Simulation summary

Q: What does PBEsol ΔSCF on r2SCAN+rVV10 geometries give for a surface Ir atom (bonded to 9 Ir, and to C of the adsorbate; 0.1 Å above the adsorbate-free surface's top heavy atom) beside intact adsorbed (1,3-cyclohexadiene)(methylcyclopentadienyl)iridium on bare Ir(111) (coverage 0.98 per nm²) (remark: its lab check passed, but had no case like this; partly dissociated, with a bond stretched by over 18%)?
A: The Ir 4f7/2 binding energy (referenced to the Fermi level, calibrated to one measured line) is 60.54 eV and the binding energy offset of the iridium 4f7/2 photoemission peak from the substrate's own peak is -0.27 eV.